{"formula": "rhombohedral YOF", "sg": "R-3m", "case": "As on O's site", "xc": "DD-RSH-CAM", "distance between As and its nearest neighbor O in the +7 charge state [Å]": 1.71, "As displacement from the ideal lattice site, charge state +7 [Å]": 2.55, "distance between As and its nearest neighbor O in the +5 charge state [Å]": 1.74, "As displacement from the ideal lattice site, charge state +5 [Å]": 2.48, "distance between As and its nearest neighbor O in the +3 charge state [Å]": 1.82, "As displacement from the ideal lattice site, charge state +3 [Å]": 2.77}